Calculated properties

formula & case & theory & remark & ΔE$_{TS}$ relative to the clean surface (gas-phase reference for both) [eV] \\
\hline
reaction Ru(CH3)Cp(CO)2* → Ru(CH3)(CO)2* + (Cp)* on Ru(0001) precovered with 10.1 H per nm² & 1.59 nm² cell & rev-vdW-DF2 & this method missed its lab check on clean surfaces' barriers; the search may have missed a lower arrangement of the layer; DFT didn't follow the whole path; the clean surface's value is doubtful; it binds differently on the clean surface & 0.35 \\
decomposition of surface-bound MoO$_{2}$ to surface-bound MoO and O on Mo(110) with 7.1 coadsorbed C atoms per nm² & 1.12 nm² cell & RPBE//rev-vdW-DF2 & the layer has a lower arrangement that the search missed; the surface itself rearranges; the search may have missed a lower arrangement of the layer; may include a further rebuilding of the surface; the clean surface's value is doubtful & -0.30 \\